Computed values

## ZrTiZn2 (No. 225)
r2SCAN results
ΔH_f: -0.3 eV/atom

## LaAsP4 (No. 11), temperature: 300
HSE06 results
lattice thermal cond. κ_latt ∥ c (T = 300 K, HSE06, Boltzmann eq.): 5.29 W/m·K

## NiIrP (No. 216), (210) facet, no spin
r2SCAN results
work function Φ: 5.1 eV

## InSbS2 (R-3m)
r2SCAN+rVV10 results
principal plasma energy ratio ħω_p,mid/ħω_p,max: 1
solar absorptivity of a planar surface: 52 %
luminous transmittance in daylight (10 nm film): 45 %
−Re(ε)/Im(ε) at a wavelength of 633 nm: 0.00
spectral reflectance at 633 nm: 41 %
reflectance difference between polarizations at 633 nm: 2 points

## Bi5O2S5 (C2/m)
r2SCAN, for the best-conducting or the mean polarisation results
remark: above a zero of ε1 at 0.43 eV that is too damped to count
E_pl of the lowest plasmon mode (best-conducting or average polarization): 17.94 eV

## Ca2MgPd2 (No. 71)
PBEsol results
bulk modulus: 60 GPa

## SrCa2Zn4 (No. 71)
LDA results
bulk modulus: 41 GPa

## 1T-SnS2
r2SCAN+rVV10 results
calculated E_gap: 1.7 eV
experiment: band gap 2.21 eV (single crystal, grown by chemical vapor transport)

## Ag4Mn3O8 (R32)
r2SCAN+U results
average volume per atom: 12 Å3/atom

## chalcopyrite BeGeAs2
strained cells' stresses (r2SCAN) results
longitudinal elastic constant supplied to AMSET: 152 GPa

## CoGeS (Pbca)
r2SCAN results
magnetization M: 0.0 Bohr magnetons per atom

## Sr2Mn(CO3)F5 (P21/c)
r2SCAN+U results
remark: the magnetic order is undecided
magnetization M: 0.3 Bohr magnetons per atom

## Y3Pd2Au3 (No. 123)
r2SCAN results
modulus of rigidity: 37 GPa
elastic modulus: 99 GPa

## Nb2Mn3Ni (No. 194)
r2SCAN results
bulk modulus: 134 GPa

## SrMgV(PO4)2 (No. 2)
r2SCAN+U results
mean free path at which the normalized cumulative κ_ph reaches 0.5 at 300 K in r²SCAN+U BTE calculations: 24.6 nm
four-phonon scattering fraction for heat-carrying modes at 300 K from the Boltzmann transport equation with r2SCAN+U: 10.9 %

## Sc3InS6 (No. 141)
G0W0 from r2SCAN results
G0W0 onset of fast impact ionisation for electrons: 6.7 eV
G0W0 onset of fast hole-initiated impact ionisation: 5.7 eV
electron lifetime τ(E_c + 15 eV) from G_0W_0: 0.52 fs
calculated G0W0 band gap used for the impact ionization rates: 2.32 eV